Simulation summary

| Compound | Space group | measured | Theory | Result |
|---|---|---|---|---|
| AlTa3N6 | R-3 | - | r2SCAN | magnetic moment 0.00 Bohr magnetons per atom |
| Be37Si5P26 | C222 | - | diffusion Monte Carlo on cohesion (with LDA's fixed nodes) | DMC cohesive energy 3.71 eV per atom |
| LaCo2F7 | P21 | - | r²SCAN+U | largest atomic magnetic moment 2.65 μ_B; spontaneous magnetization 0.00 T; energy change from FM to the most stable non-FM ordering -7 meV per magnetic atom |
| I-copper tungsten selenide | - | - | r²SCAN+rVV10 | V/N 23.5 Å³ per atom |
| Ir2O7Ti | P2_1/c | - | r²SCAN+rVV10 | largest atomic magnetic moment 0.28 μ_B; spontaneous magnetization 0.00 T; magnitude of the spin polarisation P at the Fermi energy 0.00 %; energy change from FM to the most stable non-FM ordering -17 meV per magnetic atom |
| Mn3Ni4Sc20 | P-6m2 | - | the learned potential PET-OMATPES, at its own relaxed structure and not DFT's | mean atomic volume of the MLFF-optimized structure 20.98 Å³ per atom; MLIP formation energy (MLIP-relaxed structures) -0.172 eV per atom; ΔE_MLIP vs. competing phases (all phases MLIP-relaxed) 9 meV atom⁻¹ |
| H6LaY2 | P-62m | - | r2SCAN | V/N 12.2 Å³ per atom |
| LaInSe3 | Cmcm | - | r²SCAN+rVV10 | V/N 25.8 Å³ per atom |
| rocksalt calcium telluride | - | formation enthalpy -263.6 kJ/mol (B1, 298.15 K), cohesive energy 662 kJ/mol (heats of formation) | the RPA on formation and cohesion (on r²SCAN's orbitals) | ΔEf^RPA -1.89 eV per atom; cohesive energy in the random-phase approximation 3.77 eV per atom |
| LaMgN3Ti | Fddd | - | r2SCAN | magnetic moment 0.00 Bohr magnetons per atom |
| niobium trifluoride | Cmmm | - | r2SCAN | V/N 16.5 Å³ per atom |
| Zr2SbAsTe2 | Pmmn | - | r2SCAN | V/N 24.4 Å³ per atom |
| Cu2F6Sr | Pnma | - | r2SCAN | computed direct gap Eg^dir 1.54 eV |
| InAl(BO3)2 | R32 | - | r2SCAN | formation energy -2.61 eV per atom |
| Co3GaSi2Zr3 | P-62m | - | r2SCAN | formation energy -0.69 eV per atom |
| AgGeRu2 | P2_1 | - | r2SCAN | mass per unit volume 10.62 g/cm^3; energy above the lowest-energy combination of other phases 79 meV atom⁻¹; energy of cohesion 4.89 eV per atom; electronic density of states at the Fermi level N(EF) 0.53 per eV per atom |